We ran DFT (r2SCAN) on a (100)-oriented tetragonal PtIrLaSi$_2$ surface [P4/nmm] (t$_{film}$ = 6.3 Å) and found that its mean distance to the closest neighbouring atom is 2.533 Å, its separation of the film's two opposite outermost atomic planes is 4.515 Å and its smallest interatomic separation is 2.338 Å.

We ran DFT (r2SCAN) on a (110)-oriented tetragonal WVGe$_4$ surface [P4/mmm] (t$_{film}$ = 9.3 Å) and found that its mean distance to the closest neighbouring atom is 2.620 Å, its separation of the film's two opposite outermost atomic planes is 7.203 Å and its smallest interatomic separation is 2.562 Å.

When the (10-11) surface of Nb2O3 [R-3] (12.5 Å film) is calculated with hybrid DFT (HSE06), the mean distance to the closest neighbouring atom is 1.988 Å, the separation of the film's two opposite outermost atomic planes is 11.38 Å and the smallest interatomic separation is 1.863 Å.

When the (010) surface of TaNbAsP [Cm] (5.1 Å film) is calculated with DFT (r2SCAN), the mean distance to the closest neighbouring atom is 2.477 Å, the separation of the film's two opposite outermost atomic planes is 3.515 Å and the smallest interatomic separation is 2.389 Å.

We ran DFT (r2SCAN) on a (010)-oriented monoclinic Al$_3$ZnSr$_2$ surface [Cm] (t$_{film}$ = 9.4 Å) and found that its mean distance to the closest neighbouring atom is 2.881 Å, its separation of the film's two opposite outermost atomic planes is 7.512 Å and its smallest interatomic separation is 2.660 Å.

When a (001)-oriented clinopyroxene FeNaGe$_2$O$_6$ surface (t$_{film}$ = 5.3 Å) is calculated with DFT (r2SCAN) (remark: not the ground state), the mean distance to the closest neighbouring atom is 1.788 Å, the separation of the film's two opposite outermost atomic planes is 5.251 Å and the smallest interatomic separation is 1.665 Å.

We ran hybrid DFT (HSE06) on the (110) surface of MgZnSe2 [Pna21] (10.7 Å film) and found that its mean distance to the closest neighbouring atom is 2.459 Å, its separation of the film's two opposite outermost atomic planes is 10.71 Å and its smallest interatomic separation is 2.345 Å.

When MgAg₂SiTe₄ (100) [I4̄2m, no. 121] (6.3 Å thick film) is calculated with hybrid DFT (HSE06), the mean distance to the closest neighbouring atom is 2.598 Å, the separation of the film's two opposite outermost atomic planes is 5.790 Å and the smallest interatomic separation is 2.504 Å.